## interphase-boundary diffusion of Si along coincidence-matched Mo(110)/Ta-terminated WC-prototype TaN(0001), periodic interface cell with 15:14 surface cells, 0.4° between the lattices, TaN strain 1.4% × -0.7%
RPBE results
remark: the same calculation in r2SCAN missed its lab check; an idealized interface
activation energy for migration of the Si–vacancy pair on Mo sites along [-111]: 1.45 eV
activation energy for migration of the Si–vacancy pair on Mo sites along [1-12]: 1.27 eV
activation energy for migration of the Si interstitial or interstitialcy along [1-12]: 2.29 eV